Computed values

With DFT-r2SCAN, we obtain for TaVCo in Ima2 a mean bond length at the V site for 15-fold coordination of 2.874 Å.